- 4H-carborundum (space group P63mc), K atom occupying a C lattice site, 4H polytype, hexagonal carbon site, q = +1, 2 unpaired spins: hybrid DFT (HSE06) (remark: from a small supercell, whose images affect the defect strongly) on-site IFC of K (softest axis) 6.1 eV/Å², intermediate principal on-site spring constant k_mid of potassium 6.2 eV/Å², on-site force constant of K along the stiffest direction 6.3 eV/Å²